Calculated properties

At the DFT-r2SCAN level, a-In-Ga-O (In:Ga = 1:2) containing an H_i defect (180-atom sample no. 2, Fermi level at the conduction band minimum, against ½H2) (remark: a learned potential made the glass; not checked against measurements) shows a formation energy at the most stable site in charge state +1 of -0.86 eV, a ΔE_f(q = -1) at the lowest-energy site, with q = -1 limited to the hydride of 0.95 eV and a most-stable-site formation energy (charge -1, OH plus two adjacent trapped electrons) of 0.15 eV.
According to DFT-HSE06, H_i in a-In-Ga-Zn-O (In:Ga:Zn = 2:1:3) (162-atom sample no. 6, Fermi level at the conduction band minimum, against ½H2) (remark: a learned potential made the glass; not checked against measurements) has a formation energy at the most stable site in charge state +1 of -1.40 eV and a ΔE_f(q = -1) at the lowest-energy site, with q = -1 limited to the hydride of 0.96 eV.
At the HISS level, V_O in a-In-Ga-O (In:Ga = 2:1) (180-atom sample no. 5, Fermi level at the conduction band minimum, against ½O2) (remark: a learned potential made the glass; not checked against measurements; corrected for the glass's own relaxation) shows a formation energy at the most stable site in charge state +2 of 2.10 eV.
According to DD-PBE0, V_O in a-In-Zn-O (In:Zn = 1:3) (mean over samples, Fermi level at the conduction band minimum, against ½O2) (remark: a learned potential made the glass; not checked against measurements) has a formation energy at the most stable site in charge state +2 of 2.33 eV and a formation energy at the most stable site in charge state 0 of 2.42 eV.
At the DFT-HSE06 level, H at an interstitial site in amorphous InGaZnO4 formed by cooling at 270 K/ps (168-atom sample no. 5, Fermi level at the conduction band minimum, against ½H2) (remark: a learned potential made the glass; not checked against measurements) shows a formation energy at the most stable site in charge state +1 of -1.01 eV and a ΔE_f(q = -1) at the lowest-energy site, with q = -1 limited to the hydride of 0.25 eV.
At the HISS level, a-In2O3 with interstitial H (180-atom sample no. 5, Fermi level at the conduction band minimum, against ½H2) (remark: a learned potential made the glass; not checked against measurements) shows a formation energy at the most stable site in charge state +1 of -1.44 eV, a ΔE_f(q = -1) at the lowest-energy site, with q = -1 limited to the hydride of 0.47 eV and a most-stable-site formation energy (charge -1, OH plus two adjacent trapped electrons) of -0.21 eV.
According to DFT-HSE06, H_i in a-In-Ga-Zn-O (In:Ga:Zn = 3:2:1) (174-atom sample no. 1, Fermi level at the conduction band minimum, against ½H2) (remark: a learned potential made the glass; not checked against measurements; includes a lasting rearrangement of the glass) has a most-stable-site formation energy (charge -1, OH plus two adjacent trapped electrons) of -0.06 eV.
At the DFT-r2SCAN level, a-In-Ga-O (In:Ga = 1:5) containing an H_i defect (180-atom sample no. 4, Fermi level at the conduction band minimum, against ½H2) (remark: a learned potential made the glass; not checked against measurements) shows a formation energy at the most stable site in charge state +1 of -0.72 eV and a ΔE_f(q = -1) at the lowest-energy site, with q = -1 limited to the hydride of 0.17 eV.
According to HSE06 (relaxed in HSE06), a-Ga-Zn-O (Ga:Zn = 1:1) containing an H_i defect (mean over samples, Fermi level at the conduction band minimum, against ½H2) (remark: a learned potential made the glass; not checked against measurements) has a formation energy at the most stable site in charge state +1 of -0.40 eV and a ΔE_f(q = -1) at the lowest-energy site, with q = -1 limited to the hydride of 0.04 eV.
According to HISS, an O vacancy in amorphous In-Ga-Zn oxide (In:Ga:Zn = 1:1:4) (156-atom sample no. 5, Fermi level at the conduction band minimum, against ½O2) (remark: a learned potential made the glass; not checked against measurements) has a formation energy at the most stable site in charge state 0 of 2.90 eV.
At the DFT-r2SCAN level, an O vacancy in amorphous In-Ga-Zn oxide (In:Ga:Zn = 10:1:1) (177-atom sample no. 1, Fermi level at the conduction band minimum, against ½O2) (remark: a learned potential made the glass; not checked against measurements; the neutral vacancy may ionise in a larger cell) shows a formation energy at the most stable site in charge state 0 of 2.69 eV.
According to DFT-r2SCAN, a-In-Zn-O (In:Zn = 1:5) containing an H_i defect (150-atom sample no. 6, Fermi level at the conduction band minimum, against ½H2) (remark: a learned potential made the glass; not checked against measurements) has a formation energy at the most stable site in charge state +1 of -1.22 eV and a ΔE_f(q = -1) at the lowest-energy site, with q = -1 limited to the hydride of 0.70 eV.
At the DD-PBE0 level, V_O in a-In-Zn-O (In:Zn = 5:1) (174-atom sample no. 5, Fermi level at the conduction band minimum, against ½O2) (remark: a learned potential made the glass; not checked against measurements) shows a formation energy at the most stable site in charge state 0 of 2.21 eV.
According to DFT-r2SCAN, V_O in a-In-Zn-O (In:Zn = 1:2) (156-atom sample no. 1, Fermi level at the conduction band minimum, against ½O2) (remark: a learned potential made the glass; not checked against measurements) has a formation energy at the most stable site in charge state +2 of 1.33 eV and a formation energy at the most stable site in charge state 0 of 2.84 eV.
At the HISS level, V_O in amorphous In-Ga-Zn-O (In:Ga:Zn = 4:1:1 at. ratio) (174-atom sample no. 3, Fermi level at the conduction band minimum, against ½O2) (remark: a learned potential made the glass; not checked against measurements) shows a formation energy at the most stable site in charge state +2 of 3.15 eV and a formation energy at the most stable site in charge state 0 of 3.20 eV.
At the DFT-r2SCAN level, an O vacancy in amorphous Ga-Zn oxide (Ga:Zn = 5:1) (174-atom sample no. 3, Fermi level at the conduction band minimum, against ½O2) (remark: a learned potential made the glass; not checked against measurements; corrected for the glass's own relaxation) shows a formation energy at the most stable site in charge state +2 of 2.83 eV.
According to HSE06 (relaxed in HSE06), an O vacancy in amorphous In-Ga oxide (In:Ga = 3:1) (180-atom sample no. 1, Fermi level at the conduction band minimum, against ½O2) (remark: a learned potential made the glass; not checked against measurements) has a formation energy at the most stable site in charge state +2 of 1.55 eV.
According to DFT-r2SCAN, H_i in a-In-Ga-Zn-O (In:Ga:Zn = 2:1:2) (161-atom sample no. 7, Fermi level at the conduction band minimum, against ½H2) (remark: a learned potential made the glass; not checked against measurements; the trap may ionise in a larger cell; includes a lasting rearrangement of the glass) has a most-stable-site formation energy (charge -1, OH plus two adjacent trapped electrons) of -0.06 eV.
According to HISS, H_i in a-In-Sn-Zn-O (In:Sn:Zn = 3:1:2) (145-atom sample no. 1, Fermi level at the conduction band minimum, against ½H2) (remark: a learned potential made the glass; not checked against measurements; includes a lasting rearrangement of the glass) has a most-stable-site formation energy (charge -1, OH plus two adjacent trapped electrons) of -0.34 eV.
According to HISS, a-Ga-Zn-O (Ga:Zn = 2:1) containing an H_i defect (168-atom sample no. 5, Fermi level at the conduction band minimum, against ½H2) (remark: a learned potential made the glass; not checked against measurements) has a formation energy at the most stable site in charge state +1 of 0.25 eV and a ΔE_f(q = -1) at the lowest-energy site, with q = -1 limited to the hydride of -1.08 eV.
According to HISS, V_O in amorphous In-Ga-Zn-O (In:Ga:Zn = 1:2:1 at. ratio) (171-atom sample no. 8, Fermi level at the conduction band minimum, against ½O2) (remark: a learned potential made the glass; not checked against measurements) has a formation energy at the most stable site in charge state 0 of 2.91 eV.
According to HSE06 (relaxed in HSE06), V_O in amorphous In-Ga-Zn-O (In:Ga:Zn = 2:3:1 at. ratio) (174-atom sample no. 4, Fermi level at the conduction band minimum, against ½O2) (remark: a learned potential made the glass; not checked against measurements; corrected for the glass's own relaxation) has a formation energy at the most stable site in charge state +2 of 2.47 eV.
According to DD-PBE0, H_i in a-In-Ga-Zn-O (In:Ga:Zn = 3:1:1) (168-atom sample no. 3, Fermi level at the conduction band minimum, against ½H2) (remark: a learned potential made the glass; not checked against measurements) has a formation energy at the most stable site in charge state +1 of -1.02 eV and a ΔE_f(q = -1) at the lowest-energy site, with q = -1 limited to the hydride of 0.85 eV.
According to HSE06 (relaxed in HSE06), V_O in amorphous In-Ga-Zn-O (In:Ga:Zn = 1:3:2 at. ratio) (168-atom sample no. 2, Fermi level at the conduction band minimum, against ½O2) (remark: a learned potential made the glass; not checked against measurements) has a formation energy at the most stable site in charge state 0 of 2.65 eV.
According to HISS, H_i in a-In-Ga-Zn-O (In:Ga:Zn = 4:2:3) (168-atom sample no. 2, Fermi level at the conduction band minimum, against ½H2) (remark: a learned potential made the glass; not checked against measurements) has a formation energy at the most stable site in charge state +1 of -1.12 eV, a ΔE_f(q = -1) at the lowest-energy site, with q = -1 limited to the hydride of 0.04 eV and a most-stable-site formation energy (charge -1, OH plus two adjacent trapped electrons) of 0.04 eV.
At the HSE06 (relaxed in HSE06) level, a-Ga2O3 with interstitial H (180-atom sample no. 3, Fermi level at the conduction band minimum, against ½H2) (remark: a learned potential made the glass; not checked against measurements) shows a formation energy at the most stable site in charge state +1 of -0.18 eV and a ΔE_f(q = -1) at the lowest-energy site, with q = -1 limited to the hydride of 0.33 eV.